Simulation summary

According to PBEsol, a neutral Sr vacancy defect (VSr) (site 2 of 2) in Sr$_4$MgZnN$_4$ (#65) (30-atom host supercell) (remark: doubtful: the moment doesn't fit the electron count, so bands are partly filled on this k-mesh) has a net magnetic moment of the simulation cell (spin only) of 1.122 Bohr magnetons and a maximum local spin moment of 0.166 Bohr magnetons.
According to TPSS, Sn substituting for P (SnP) (site 1 of 2) in AgMnPO$_4$ (#2) (1 out of 4) has a net magnetic moment of the simulation cell (spin only) of 19 Bohr magnetons and a maximum local spin moment of 4.535 Bohr magnetons.
At the PBE level, In substituting for Zr (InZr) in a sheet of HfZrN$_2$Cl$_2$ (1 out of 4) shows a net magnetic moment of the simulation cell (spin only) of 1 Bohr magnetons and a maximum local spin moment of 0.224 Bohr magnetons.
At the PBE level, As substituting for Si (AsSi) (site 1 of 3) in Sn$_4$GeSi$_3$ (#25) (doped with 16.7% arsenic) (remark: doubtful) shows a net magnetic moment of the simulation cell (spin only) of 0.154 Bohr magnetons and a maximum local spin moment of 0.016 Bohr magnetons.
At the PBEsol level, a neutral P vacancy defect (VP) (next to 1 Al and 3 In) in In$_2$Ga$_2$AlP$_5$ (#8) (30-atom host supercell) (remark: doubtful) shows a net magnetic moment of the simulation cell (spin only) of 0.000 Bohr magnetons and a maximum local spin moment of 0.000 Bohr magnetons.
At the PBE+rVV10L level, Mn substituting for Si (MnSi) (site 2 of 3) in Ge$_7$Si$_3$ (#160) (doped with 11.1% manganese) (remark: doubtful: the moment doesn't fit the electron count, so bands are partly filled on this k-mesh) shows a net magnetic moment of the simulation cell (spin only) of 3.446 Bohr magnetons and a maximum local spin moment of 3.304 Bohr magnetons.
According to PBE, N substituting for O (NO) in alpha-quartz GeO$_2$ (doped with 16.7% nitrogen) has a net magnetic moment of the simulation cell (spin only) of 1 Bohr magnetons and a maximum local spin moment of 0.612 Bohr magnetons.
At the r²SCAN+rVV10 level, S substituting for Cl (SCl) in Cs$_2$ClBr (#123) (1 out of 8) shows a net magnetic moment of the simulation cell (spin only) of 1 Bohr magnetons and a maximum local spin moment of 0.509 Bohr magnetons.
According to PBE+D3(BJ), a neutral W vacancy defect (VW) (site 1 of 2) in WMoS$_3$Se (#156) (36-atom host supercell) (remark: doubtful) has a net magnetic moment of the simulation cell (spin only) of 0.189 Bohr magnetons and a maximum local spin moment of 0.019 Bohr magnetons.
At the PBE+D3(BJ) level, Ga substituting for Sn in ZrSnS2Se2 (P3m1) (1 in 4) (remark: doubtful) shows a net magnetic moment of the simulation cell (spin only) of 0.156 Bohr magnetons and a maximum local spin moment of 0.023 Bohr magnetons.
According to PBE+D3, a neutral N vacancy (site 2 of 2) in beta-Ge3N4 (P63/m) (28-atom cell) (remark: doubtful) has a net magnetic moment of the simulation cell (spin only) of 0.265 Bohr magnetons and a maximum local spin moment of 0.044 Bohr magnetons.
According to PBE, a neutral H interstitial in NaLiNb2O6 (R3) (40-atom cell) has a net magnetic moment of the simulation cell (spin only) of 1 Bohr magnetons.
According to PBE, a neutral F interstitial (F$_\text{i}$) in Ge$_2$SbAlTe$_5$ (#156) (36-atom host supercell) (remark: doubtful: the moment doesn't fit the electron count, so bands are partly filled on this k-mesh) has a net magnetic moment of the simulation cell (spin only) of 0.680 Bohr magnetons and a maximum local spin moment of 0.039 Bohr magnetons.
According to r²SCAN+D3(BJ), Sb substituting for Sn (site 3 of 3) in HfSn3S8 (Cm) (1 in 6) (remark: doubtful: the moment doesn't fit the electron count, so bands are partly filled on this k-mesh) has a net magnetic moment of the simulation cell (spin only) of 0.556 Bohr magnetons and a maximum local spin moment of 0.087 Bohr magnetons.
According to PBE, N substituting for O (NO) (3-fold site) in M'-YTaO$_4$ (#13) (doped with 6.25% nitrogen) has a net magnetic moment of the simulation cell (spin only) of 1 Bohr magnetons and a maximum local spin moment of 0.541 Bohr magnetons.
According to LDA, O substituting for Cl in B2 KCl (Pm-3m) (1 in 16) has a net magnetic moment of the simulation cell (spin only) of 1 Bohr magnetons.